Calculated properties

When an O atom (bonded to 2 Ga and 1 Zn; 2.82 Å from the defect) at an O vacancy holding one H (charge -1; as H on metal; the missing O was bonded to 2 In and 1 Ga; nearest metals Ga at 1.7 Å, In at 2.6 Å, Ga at 3.2 Å, Zn at 3.3 Å and In at 3.5 Å) in amorphous InGaZnO4 of low density (4.75 g/cm³) is calculated with DFT (r2SCAN) (remark: such values missed their lab check; a learned potential made the glass; it may ionize in a larger cell; metals trap two of the electrons, and in HSE06 such forms are almost never as stable as charge +1; the sign means little, as η is near 1), the quadrupole coupling C_Q of ¹⁷O is 5.13 MHz and the field-gradient asymmetry η is 0.94.